RPBE run on a 6-atom Mo cluster on bare CoSi2(111), ending in a Si-Co-Si trilayer, lowest form found, unreacted with the surface (remark: the same calculation in r2SCAN+rVV10 missed its lab check; a larger cell may hold a lower, longer shape) finished: energy gain per atom on clustering of isolated adatoms (positive if clustering is favourable) = -0.68 eV, E/atom above the bulk metal = 0.84 eV, binding energy per atom relative to free atoms (positive = bound) = 4.81 eV, ΔE of fission into supported clusters of size 4 and 2 = 0.16 eV
LAK with a full core hole on r2SCAN geometries run on InGaZnO4 with an amorphous structure, O atom (neighbours Ga at 1.85 Å (which has 4 O), Zn at 2.05 Å (5 O), In at 2.16 Å (5 O), Zn at 2.23 Å (4 O)), sample 4, generated by quenching, no defect introduced, smeared by 1 eV, energy axis anchored to the peak position measured for ZnO (remark: not checked against measurements; a learned potential made the glass) finished: peak absorption cross section at the oxygen K edge (1st peak out of 2) = 1.35 Mb, peak absorption cross section at the oxygen K edge (2nd peak out of 2) = 0.46 Mb
HSE06 on r2SCAN geometries run on hydroxylated monoclinic ZrO2(-111), with 4.5 bridging OH per nm², recoil ejection of OH from the surface, whole OH group kicked along the outward surface normal, 2 O–Zr bonds to the surface, group's O atom 0.39 Å below the topmost atom, 1.33 nm² cell, 0 K (remark: not checked against measurements) finished: unrelaxed binding energy of OH (cost of removal as a neutral unit, all atoms fixed) = 5.50 eV
transition-state theory on r2SCAN+rVV10 run on low-cristobalite SiO2(101) with 4.9 single silanol groups per square nanometre, reaction O-H* + BCl3 → O-BCl2* + HCl (first ligand exchange), 1.63 nm² slab cell (remark: this method missed its lab check on barriers; a lower path may exist; other bonds change too) finished: log10 r (r in s⁻¹ per free site), from the gas phase at 1 Torr and 100 °C = 3.8, log10 r (r in s⁻¹ per free site), from the gas phase at 1 Torr and 200 °C = 3.1, log10 r (r in s⁻¹ per free site), from the gas phase at 1 Torr and 300 °C = 2.6, log10 r (r in s⁻¹ per free site), from the gas phase at 1 Torr and 400 °C = 2.3
LDA run on rutile-phase TiO2, (110) film at +1% biaxial strain, space group Imma, the ideal rutile cell's axes a ≤ b, single domain at 0 K and fixed strain (remark: the same calculation in r2SCAN+rVV10 missed its lab check; undoped rutile TiO2 comes out much too soft) finished: out-of-plane dielectric constant between fields of ±1 MV/cm = 133, field-induced polarization perpendicular to the film at 1 MV/cm = 11.64 μC cm⁻², electrostatic energy density stored at 1 MV/cm along the film normal = 5.60 J/cm³
rev-vdW-DF2//r2SCAN+rVV10 run on β-ZrF4(100) surface, reaction Zr(CH3)2* + 2 F* → Zr vacancy + ZrF2(CH3)2(g) at a top Zr atom (originally bonded to 6 F), lateral cell area of 1.54 nm² (remark: not checked against measurements) finished: energy cost of releasing the etch product from the surface into the gas phase = 2.40 eV
CCSD(T)//PBE0-D3(BJ) run on gas-phase reaction AlCl3(NCMe) → AlCl3 + MeCN, NCMe: acetonitrile finished: bond dissociation enthalpy at 298 K = 115.8 kJ/mol
rev-vdW-DF2 run on reaction Mo(HN(CH3)2)(N(CH3)2)(NH2)* → Mo(N(CH3)2)(NH2)* + HN(CH3)2* on Mo/N-terminated β-Mo2N(001) (remark: this method missed its lab check; only an estimate, as no saddle converged) finished: forward activation barrier from the adsorbed reactant = 0.77 eV
LAK on r2SCAN geometries run on amorphous In-Ga-Zn-O (In:Ga:Zn = 1:3:6), Zn atom (bonded to 4 O; 3.50 Å from the defect) at an O vacancy (charge +2; the missing O was bonded to 1 Ga and 3 Zn; nearest metals Zn at 1.9 Å, Zn at 2.4 Å, Ga at 2.8 Å, Zn at 3.0 Å and Zn at 3.1 Å) (remark: such values missed their lab check; a learned potential made the glass) finished: ⁶⁷Zn NMR quadrupolar coupling parameter C_Q = 47.1 MHz
HSE06 on r2SCAN+rVV10 geometries run on Hf0.5Zr0.5O2:Mg (Pca2₁, 3.12% cation-site substitution, 1.56% of O sites vacant for charge balance), in-plane cell vectors of the polar phase's (111) plane scaled by -2% biaxial strain, own orientation of lowest energy, one special quasi-random Zr16Hf15MgO63 cell (remark: not checked against measurements) finished: highest occupied level relative to that of the polar Pca2_1 film, aligned at the anions = 0.00 eV, conduction band minimum relative to that of the polar Pca21 film (aligned at the anions) = 0.00 eV
PBE0-D3(BJ) run on gaseous [B(SMe)3]2 finished: B-S bond distance, center to ligand = 1.798 Å, IAO net atomic charge on the central boron atom = -0.22 e, Bader charge of the central B atom = 1.71 e, interatomic distance between the two central atoms = 3.605 Å
r²SCAN run on orthorhombic antipolar Hf0.5Zr0.5O2 (space group No. 61, Pbca) containing carbon on 6.25% of its cation sites, zero external stress, random alloy modelled by one Hf15Zr15C2O64 SQS (remark: not checked against measurements) finished: shortest pseudocubic lattice parameter = 5.041 Å, intermediate pseudocubic lattice constant = 5.088 Å, largest of the three pseudocubic cell lengths = 5.239 Å
a collision-limit estimate on ωB97M(2)//PBE0-D3(BJ) run on gas-phase reaction SbH2(OiPr) → SbH2 + OiPr (remark: not checked against measurements) finished: upper bound on log10(k∞/s⁻¹) at 200 °C = -12.5, upper bound on log10(k∞/s⁻¹) at 300 °C = -7.1, upper bound on log10(k∞/s⁻¹) at 400 °C = -3.3
r2SCAN+rVV10 run on one Ag atom on free-standing pristine monolayer 1H-MoS2, at 4% biaxial tension, where it lands finished: QB(Ag) = 0.56 e, shortest Ag–S interatomic distance = 2.56 Å, shortest Ag–Mo interatomic distance = 3.18 Å
r2SCAN + Landauer transport run on interstitial C at the Σ3 (112)[1-10] symmetric tilt grain boundary in CsCl-type NiAl, 2.49 solutes per nm² of boundary (remark: this method missed its lab check on pure metals' clean boundaries) finished: added area-specific resistance vs. the undoped boundary = 0.22 fΩ m², RA product = 0.510 fΩ m², 1 − T̄ (T̄ = mean electron transmission probability) = 34.8 %, Landauer–Büttiker conductance per unit area = 0.6823 ×10¹⁵ S/m²
HSE06 on r2SCAN geometries run on amorphous In-Ga-Zn-O (In:Ga:Zn = 1:1:2), H atom (of a hydroxyl; nearest O at 0.996 and 1.71 Å; its O has Zn at 2.10 Å (which has 4 O), In at 2.18 Å (6 O), In at 2.35 Å (5 O)) at interstitial H (charge +1; as a hydroxyl; nearest metals Zn at 2.2 Å, Zn at 2.5 Å, In at 2.6 Å, In at 2.8 Å and In at 2.8 Å) (remark: such values missed their lab check, which had only other elements; a learned potential made the glass) finished: quadrupolar coupling C_Q(²H) = 0.200 MHz, EFG asymmetry parameter η = 0.07